Calculated properties

PBE gives epsilon-FeSi in P213 (-1% uniaxial strain along [001]) a lowest zone-center optical phonon frequency (negative if imaginary) of 208.1 cm-1.
Tersoff (force field) predicts that trigonal ordered Si0.125Ge0.875 in P3m1 (under uniaxial strain of -1.5% in the [0001] direction) has a lowest zone-center optical phonon frequency (negative if imaginary) of 73.21 cm-1.
MACE-MPA-0 (machine-learned potential) gives NbAg5Sn2 in Pmm2 a lowest zone-center optical phonon frequency (negative if imaginary) of 35.23 cm-1.
PBEsol gives trigonal GaBP2 in P3m1 ((0001) biaxial strain, ε = +2%) a lowest zone-center optical phonon frequency (negative if imaginary) of 115.8 cm-1.
PET-OMat-S (machine-learned potential) gives cubic MnCoAlSi in F-43m a lowest zone-center optical phonon frequency (negative if imaginary) of 240.0 cm-1.
r²SCAN predicts that tetragonal Hf2ZrC3 in I4/mmm (lattice parameters set to Hf2TiC3 values) has a lowest zone-center optical phonon frequency (negative if imaginary) of 145.6 cm-1.
PBEsol gives rhombohedral ordered Mg0.5Zn0.5O in R-3m (under uniaxial strain of -2% in the [0001] direction) a lowest zone-center optical phonon frequency (negative if imaginary) of 118.0 cm-1, an average high-frequency dielectric constant of 4.088, a directionally averaged long-wavelength refractive index of 2.022 and a double refraction (ne − no) of -0.052.
PBE gives trigonal Ga5ScN6 in P3m1 a lowest zone-center optical phonon frequency (negative if imaginary) of 60.32 cm-1, an average high-frequency dielectric constant of 6.242 and a directionally averaged long-wavelength refractive index of 2.498.
SevenNet-l3i5 (machine-learned potential) predicts that InAs ((110) biaxial strain, ε = +0.75%) has a lowest zone-center optical phonon frequency (negative if imaginary) of 194.3 cm-1.
PBE predicts that tetragonal Cs2FBr in P4/mmm has a lowest zone-center optical phonon frequency (negative if imaginary) of -61.15 cm-1, an average high-frequency dielectric constant of 2.795, a directionally averaged long-wavelength refractive index of 1.672 and a double refraction (ne − no) of -0.003.
MACE-MPA-0 (machine-learned potential) predicts that monoclinic ordered IrNiGe0.75Si1.25 in Pm has a lowest zone-center optical phonon frequency (negative if imaginary) of 70.57 cm-1.
r²SCAN predicts that LaYAl2O6 in R32 (+1.2% uniaxial strain along [11-20]) (remark: doubtful: the cells may differ in a second way, such as a distortion that only some of them made, so their differences needn't come from the stated change) has a lowest zone-center optical phonon frequency (negative if imaginary) of -85.82 cm-1 and an average high-frequency dielectric constant of 4.154.
MACE-MPA-0 (machine-learned potential) predicts that an isolated sheet of WTe2 (under an in-plane biaxial strain of +2%) has a lowest zone-center optical phonon frequency (negative if imaginary) of 111.5 cm-1.
Experiment gives unstrained LiBr (Fm-3m) an electronic permittivity of 3.2 (table mostly at 300 K). PBE gives hexagonal LiBr in P63/mmc ((10-10) biaxial strain, ε = -3%) a lowest zone-center optical phonon frequency (negative if imaginary) of 77.20 cm-1 and an average high-frequency dielectric constant of 3.513.
PET-OMat-S (machine-learned potential) gives tetragonal RuPdGe in P4/nmm a lowest zone-center optical phonon frequency (negative if imaginary) of 54.60 cm-1.
PET-MAD-S 1.6 (machine-learned potential) predicts that BaSrF2I2 in R-3m has a lowest zone-center optical phonon frequency (negative if imaginary) of 11.34 cm-1.
PET-OMAD-S (machine-learned potential) predicts that tetragonal TaRuCoAl in P4mm ((001) biaxial strain, ε = +1.5%) has a lowest zone-center optical phonon frequency (negative if imaginary) of 139.2 cm-1.
MACE-MPA-0 (machine-learned potential) gives rhombohedral ScZnInO4 in R3m a lowest zone-center optical phonon frequency (negative if imaginary) of 52.20 cm-1.
PBE gives WC-type CrC ((0001) biaxial strain, ε = -2%) a lowest zone-center optical phonon frequency (negative if imaginary) of 568.4 cm-1.
PBEsol predicts that AlBNAs in R3m (-1.5% biaxial strain in the (0001) plane) has a lowest zone-center optical phonon frequency (negative if imaginary) of 151.9 cm-1.
PET-OMat-S (machine-learned potential) predicts that orthorhombic Ta3VO8 in Cmmm has a lowest zone-center optical phonon frequency (negative if imaginary) of 89.53 cm-1.
PBE predicts that hexagonal Al2CO in P-6m2 has a lowest zone-center optical phonon frequency (negative if imaginary) of 295.7 cm-1.
vdW-DF-cx predicts that rhombohedral ordered KCl0.5Br0.5 in R-3m (under uniaxial strain of +1.5% in the [11-20] direction) has a lowest zone-center optical phonon frequency (negative if imaginary) of 87.12 cm-1.
MACE-MPA-0 (machine-learned potential) predicts that Mn8CN in Fm-3m has a lowest zone-center optical phonon frequency (negative if imaginary) of 46.00 cm-1.